Calculated properties

CdMgSSe (Pna21) by HSE → calculated bandgap 2.89 eV
Nb3S6Te2W (Imm2) by r²SCAN → ω_p,mid/ω_p,max (principal values) 0.79, total solar absorptance of a smooth, flat surface 66 %, daylight transmittance at a film thickness of 10 nm 44 %, negative of the ratio of the real to the imaginary part of the permittivity at 633 nm 0.00, spectral reflectance at 633 nm 33 %, polarised reflectance contrast ΔR at 633 nm 10 points
CuPt-ordered Ga0.5Al0.5As (R3m) by HSE06+D3 → magnetic moment per atom 0.00 μB per atom
CdAl2O4 (R-3) by r²SCAN0 → calculated bandgap 5.65 eV
TiIr3Al2 (P4/mmm) by r²SCAN, from the optical spectrum → ħω_p (Drude) 5.53 eV
CuIn3P2Te2 (P-4m2) by r²SCAN → bulk modulus B 58 GPa
BrITl (I4/mmm), carriers: electrons by HSE → minimum vertical separation between the two lowest conduction bands near the CBM (HSE06, up to 5 eV) 2.00 eV
Ba2NaO6Re (Fm-3m) by r²SCAN → bulk modulus B 94 GPa